First-principles data

SnSi4C5 [R3m], B substituting for C (site 5 of 5), 1 in 15 by GGA-PBE → lattice parameter a 3.201 Å, c lattice constant 39.77 Å, ⟨dNN⟩ (dopant site, 4-fold coordination) 1.979 Å, ΔV_atom/V_atom 1.336 %
zinc-blende GaP [F-43m], Pb substituting for Ga, 1 in 16 by GGA-PBE → lattice parameter a 5.559 Å, ⟨dNN⟩ (dopant site, 4-fold coordination) 2.684 Å, ΔV_atom/V_atom 2.998 %
chalcopyrite CuGaSe2, Hg_Cu, substituted fraction x = 1/8 by GGA-PBEsol → lattice parameter a 5.640 Å, c lattice constant 11.20 Å, ⟨dNN⟩ (dopant site, 4-fold coordination) 2.645 Å, ΔV_atom/V_atom 3.419 %
ordered Si0.5Ge0.5PBr [C2, monoclinic] by rev-vdW-DF2 → lattice parameter a 7.481 Å, lattice parameter b 11.41 Å, c lattice constant 4.992 Å, theoretical density 3.150 g/cm³, ⟨dNN⟩ 2.225 Å, mean interatomic distance between silicon and its 2 nearest neighbouring atoms 2.236 Å